La$_{2}$SSe$_{2}$ (11$\bar{2}$0) (P$\bar{6}$m2, No. 187) (7.0 Å film) was studied in PBE, where its surface energy σ equals 0.50 J/m². Within PBEsol+D3, ZnHg$_{4}$Te$_{5}$ (Cm, No. 8) is found to have a calculated energy gap between occupied and unoccupied states of 0.000 eV. Within PBEsol, neutral V$_{Li}$ (site 1 of 2) in NbTaLi$_{2}$O$_{6}$ (R3, No. 146) (40-atom cell, from the pure elements) is found to have an E$_{f}$ of 5.16 eV. Within PBEsol, Al$_{2}$AgTi (110) (P4/mmm, No. 123) (4.1 Å film) is found to have an E$_{vac}$ − E$_{F}$ of 4.11 eV.